{"compound": "HfTiV2O8", "space_group": "C222", "method": "MACE-MPA-0 (machine-learned potential)", "remark": "doubtful: the cell and its end members may not have kept one structure", "mixing energy relative to TiVO4 and HfVO4 in the I-4m2 structure [meV/atom]": -2.076}